First-principles data

When Mg on Hf's site next to Y on Hf's site in HfZrO4 (Pc) (polar orthorhombic phase, Hf and Zr in alternate (001) planes, charge 0, spin 1/2, about C1 symmetry, nucleus: O with 2 Zr at 2.09 to 2.10 Å, 1 O at 2.17 Å and 1 Hf at 2.63 Å, with the most spin) is calculated with hybrid DFT (HSE06) (remark: a lower, rearranged state exists), the spin-up minus spin-down p occupation in the atom's PAW sphere is 0.517 electrons. When gaseous NiF2 is calculated with ωB97X-D3(BJ), the μ is 0.00 D.